DFT results

| crystal | space group | system | theory | remark | rigid work of separation (both faces together, unrelaxed) [J/m²] | peak traction (in rigid separation, estimated at r2SCAN's peak opening) [GPa] |
|---|---|---|---|---|---|---|
| Mo2C | Pbcn | decohesion between adjacent (001) planes, ζ-Fe2N-type (a < c < b), cleaved within a layer whose atoms are divided between the two surfaces, C termination on both | RPBE on rescaled r²SCAN geometries | not checked against measurements; this cut was chosen for its relaxed work, and a flat one may break fewer bonds | 6.61 | 46.9 |
| NbP | I4_1md | decohesion between adjacent (001) planes, NbAs-type lattice, fracture surfaces ending in Nb and P respectively, their top layers 1.91 Å apart in the bulk | PBEsol on rescaled r²SCAN geometries | not checked against measurements; may be of another magnetic state | 5.14 | 34.9 |
| HfO2 | Pca2_1 | decohesion between adjacent (100) planes, polar orthorhombic structure, axes b < c < a, cut between atomic planes 0.17 Å apart, with O outermost on both sides | PBEsol on rescaled r²SCAN geometries | not checked against measurements | 4.65 | 37.9 |